Simulation summary

| Compound | Symmetry | System | Functional | Remark | Result |
|---|---|---|---|---|---|
| Al(N(CH3)2)(EtCp) adsorbed on Al-terminated NiAl(100) | - | - | rev-vdW-DF2 | this method missed its lab check; an adsorbate's ring lies on the surface, and has nearly left its metal | formation energy relative to Al(s), CH4(g), NH3(g) and H2(g) 5.46 eV |
| bare Co(0001) | - | Si atom (in C5H16NSi2; bonded to N and 2 C, and to Co of the surface) of reacted SiMe3(NHSiMe3) (split into C5H16NSi2 (on Co) and CH3 (on Co)), coverage 0.68 per nm² | PBEsol ΔSCF on r²SCAN+rVV10 geometries | its lab check passed, but had no case like this; other products may be lower | Si 2p3/2 BE (vs. EF, one-point calibration to experiment) 99.93 eV |
| Ge | - | nitrogen substitutional paired with a bismuth substitutional, at the measured lattice, charge 0 | r2SCAN meta-GGA | - | mean Bader charge on 3 Ge atoms at 2.5 Å from the defect centre 0.48 e; mean Bader charge on 3 Ge atoms at 3.6 Å from the defect centre -0.05 e; mean Bader charge on 6 Ge atoms at 3.9 Å from the defect centre -0.01 e; mean Bader charge on 3 Ge atoms at 4.6 Å from the defect centre -0.01 e |
| GaN (wurtzite), Be content 4.17% and Si content 4.17% of cation sites | - | stress-free, one quasi-random Ga44Be2Si2N48 cell, lowest unconstrained path found for polarization reversal in 48 formula units | r²SCAN+rVV10 | not checked against measurements | ferroelectric switching barrier 117.8 meV per formula unit |
| amorphous In-Ga oxide (In:Ga = 1:2) | - | O atom (bonded to 3 In; 3.76 Å from the defect) at an O vacancy holding one H (charge -1; as H on metal; the missing O was bonded to 1 In and 3 Ga; nearest metals Ga at 1.7 Å, Ga at 1.9 Å, Ga at 2.2 Å, In at 2.5 Å and Ga at 3.4 Å) | r2SCAN meta-GGA | such values missed their lab check; a learned potential made the glass; it may ionize in a larger cell; metals trap two of the electrons, and in HSE06 such forms are almost never as stable as charge +1 | ¹⁷O quadrupole coupling C_Q (eQV_zz/h) 4.51 MHz; quadrupolar asymmetry 0.78 |
| amorphous HfO2 film on amorphous In2O3 | - | In atom (bonded to 5 O at 2.08 to 2.15 Å; 3.3 Å from the defect's centre; 1.4 Å into the amorphous In2O3 from the interface) at an O vacancy with 2 La in place of 2 Hf beside it (charge +2; 1.5 Å into the amorphous HfO2 from the interface) in a stack | HSE06 ΔSCF | atoms' shifts narrowly missed their lab check; one small model of the interface; includes a wider rearrangement of the stack | ΔBE (In 3d, same atom, with defect minus without) 0.30 eV |
| monoclinic HfO2 | P2_1/c | copper interstitial paired with a calcium substitutional on hafnium, charge +2, spin 1/2, about C1 symmetry, nucleus: Cu with 4 O at 1.80 to 1.83 Å, 1 Ca at 2.56 Å and 1 Hf at 2.60 Å, part of the defect, 3.86 Å from the atom with the most spin | r²SCAN on HSE06 geometries | not checked against measurements | ⁶³Cu quadrupole coupling constant CQ 49.9 MHz |
| regular Si-Si bond with added OH near the interface of SiO2 on Si(001) (model 2) | - | 1.9 Å into the Si from interface 1 | HISS | one site in one model; a lower structure may be missing; not checked against measurements | energy of the passivation reaction with O2 and H2 molecules as atom reservoirs, Fermi level at the mid-gap of Si, exothermic < 0 -3.73 eV; ΔE_pass (from H2O, 1/2 H2 released, EF at Si midgap, negative if exothermic) -0.97 eV |
| Ni at the Σ11 [1-10] symmetric tilt grain boundary with (332) boundary plane in fcc Cu | - | substituting for Cu, 3.34 solute atoms per nm² | LAK + Landauer transport | the same calculation in r2SCAN missed its lab check on pure metals' clean boundaries; the solute hardly binds there; the solute's site lies off the boundary plane; may not be converged | increase in resistance-area product over the clean boundary 0.037 fΩ m²; area-normalized resistance 0.224 fΩ m²; R̄ 20.1 %; conductance per area from the Landauer formula 0.8963 ×10¹⁵ S/m² |
| bare cubic TaN(100), distorted | - | N atom (bonded to 2 N, and to Ta of the surface) of intact adsorbed benzotriazole, coverage 0.65 per nm² | r²SCAN on r²SCAN+rVV10 geometries | the thin slab distorts; the surface is metastable, as it has a lower form | initial-state Bader charge of N (no core hole) -0.45 e; final-state Bader charge of N, including the core-hole charge -0.53 e; core-hole-induced increase in the adsorbate's Bader electron count (overestimates CT) 0.69 |
| (110) ZnF2 | - | reaction Zn(dmae)2* → Zn vacancy + Zn(dmae)2(g) (dmae = 2-dimethylaminoethoxide) at a top Zn atom (originally bonded to 5 F), 1.65 nm² cell | ωB97M-V//r²SCAN+rVV10 | not checked against measurements; a state may be metastable | E_des of the etch product 5.39 eV |
| Y-O bond breaking by H2O in the water-solvated YCl2(H2O)-OY(OH)2(H2O) cluster model of Y2O3 | - | 3 further explicit waters, in pure water, hydrolysis | PBE0-D3(BJ)/SMD//B3LYP-D4 | this method missed its lab check; the metal has fewer neighbors than in many solids, so may react far more easily than its film; the metal may hold too few waters; ωB97M-V's barriers on metals are below measured ones; forms with a further bridge, which can be much lower, were left out | activation free energy at 25 °C (largest rise from the reactants or any earlier minimum) 47.2 kJ mol⁻¹; lg(k/s⁻¹) per bond from Eyring theory in pure H2O at 25 °C 4.5 |
| clean Si(100)-p(2×2) with buckled dimers | - | Si atom (bonded to 2 H and 2 N, and to Si of the surface) of intact adsorbed SiH2(NEt2)2, coverage 0.42 per nm² | r²SCAN on r²SCAN+rVV10 geometries | partly dissociated, with a bond stretched by over 18%; at best metastable, as a reacted form is lower | initial-state Bader charge of Si (no core hole) 1.95 e; final-state Bader charge of Si, including the core-hole charge 0.94 e; core-hole-induced increase in the adsorbate's Bader electron count (overestimates CT) 0.89 |
| tetragonal P4mm KNbO3(001) ferroelectric capacitor with Ag(001) electrodes under short-circuit boundary conditions | - | 17 cation planes thick, ending in NbO2, fcc Ag strained to fit the film, started as one domain, polarity named as it started | TASK on r²SCAN+rVV10 geometries | the same calculation in HSE06 missed its lab check; the film split into two opposed domains, so its polarization and field are only means; sensitive to the k-mesh; carriers spilled into the film in r2SCAN+rVV10, so barriers and fields reflect a pinned band edge, not the interface; rough, as the potential in the film isn't linear | electron Schottky barrier height with polarization pointing away from the interface -0.45 eV; electron Schottky barrier height with polarization pointing toward the interface -0.40 eV; Φp (P pointing away from the interface) 2.85 eV; Schottky barrier for holes ΦBp (P toward the contact) 2.80 eV |
| HfZrO4 | Pc | C on O's site next to interstitial H, on the O site with 1 Hf + 2 Zr neighbours at a mean 2.11 Å, net spin 0 μB at charge +1 and 1 μB at charge 0 | r2SCAN meta-GGA | a lower electronic state was found; one charge is never the lowest (negative U); one vibration describes it poorly; from an extrapolated curve; such values missed their lab check | Huang–Rhys factor in charge state 0, starting from the geometry of charge state +1 81 |
| Ir adatom at a close-packed V(110) step | - | - | transition-state theory on PBEsol | the same calculation in r2SCAN+rVV10 missed its lab check on barriers | adatom jump rate per path on the terrace at 25 °C 56000 s⁻¹; adatom jump rate per path on the terrace at 100 °C 1.7e+06 s⁻¹; adatom jump rate per path on the terrace at 250 °C 8.5e+07 s⁻¹; adatom jump rate per path on the terrace at 400 °C 7.4e+08 s⁻¹ |
| lone Ca adatom on a suspended h-BN sheet, one layer thick, with one SW defect | - | where it lands from below | r²SCAN+rVV10 | the atom heals the defect | QTAIM charge of Ca 0.69 e; local magnetic moment on the Ca atom from Hirshfeld partitioning 0.39 μ_B; total spin magnetic moment 0.0 μ_B; d_min(Ca–N) 2.46 Å; d_min(Ca–B) 2.69 Å |
| trigonal FOY | - | palladium substitutional on yttrium | DD-RSH-CAM | less sure for a partly filled d or f shell; the host's gap may be too wide | acceptor ionization energy (-/0) 2.58 eV; trap depth Ec − Et (-/0) 5.95 eV; trap level Et − Ev (2-/-) 5.06 eV; trap depth Ec − Et (2-/-) 3.47 eV; trap level Et − Ev (3-/2-) 6.67 eV; trap depth Ec − Et (3-/2-) 1.86 eV |
| cubic O3Y2 | - | zirconium substitutional on yttrium paired with a fluorine substitutional on oxygen, in its lowest form at each charge | HSE06 hybrid DFT | the supercell may bias an open shell's anisotropy; not checked against measurements | (+1/0) charge transition level above the VBM at -1.5% hydrostatic volume change 4.783 eV; (+1/0) charge transition level above the VBM at +1.5% hydrostatic volume change 4.701 eV; charge transition level ε(+1/0) relative to the VBM at -2% biaxial strain in the (001) plane, most favorable defect orientation 4.758 eV; charge transition level ε(+1/0) relative to the VBM at +2% biaxial strain in the (001) plane, most favorable defect orientation 4.626 eV; ε(+1/0) − E_VBM for the lowest-energy orientation under [110] uniaxial stress at -1% strain 4.740 eV; ε(+1/0) − E_VBM for the lowest-energy orientation under [110] uniaxial stress at +1% strain 4.719 eV |
| amorphous In-Ga-Zn oxide (In:Ga:Zn = 1:1:2) | - | O atom (bonded to 2 In and 1 Zn; 3.92 Å from the defect) at interstitial H (charge -1; as a hydroxyl; nearest metals Zn at 2.5 Å, Zn at 2.5 Å, Zn at 2.7 Å, Ga at 2.8 Å and In at 3.1 Å) | r2SCAN meta-GGA | such values missed their lab check; a learned potential made the glass; it may ionize in a larger cell; metals trap two of the electrons, and in HSE06 such forms are almost never as stable as charge +1; includes a lasting rearrangement of the glass | ¹⁷O quadrupole coupling C_Q (eQV_zz/h) 3.77 MHz; quadrupolar asymmetry 0.67 |
| single F atom on a freestanding 1H-WSe2 monolayer with one Se vacancy in the top surface | - | - | transition-state theory on r²SCAN+rVV10 | not checked against measurements; bonds of the sheet break open; the atom probably desorbs more easily than it passes; rough, by a factor of ten or more; no tunnelling | log10 of the rate of crossing the barrier through the sheet in s⁻¹, from where it lands from above, 25 °C -73.0; log10 of the prefactor for crossing the barrier through the sheet in s⁻¹ (from where it lands from above, 25 °C) 12.7; log10 of the rate of crossing the barrier through the sheet in s⁻¹, from where it lands from above, 400 °C -25.2; log10 of the prefactor for crossing the barrier through the sheet in s⁻¹ (from where it lands from above, 400 °C) 12.7 |
| gaseous GaF3(NCMe) | - | name: (acetonitrile)trifluorogallium | binary-encounter-Bethe (BEB) theory on G0W0 levels//ωB97X-D3(BJ) | not checked against measurements | total electron-impact ionization cross section at 200 eV 10.9 Å²; total electron-impact ionization cross section at 500 eV 7.19 Å²; total electron-impact ionization cross section at 1000 eV 4.61 Å² |
| amorphous-phase In2O3 | - | O atom (bonded to 4 In at 2.06 to 2.44 Å), defect-free, quenched sample 6 | r²SCAN with semicore states | such values missed their lab check; a learned potential made the glass | ¹⁷O quadrupole coupling C_Q (eQV_zz/h) -2.33 MHz |
| MoPt2-type Pt2W | - | - | r2SCAN meta-GGA | not checked against measurements | squared Drude plasma frequency (ħω_p)² along a 68.8 eV²; b-axis Drude plasma energy squared 26.7 eV²; (ħω_p,c)² 15.6 eV² |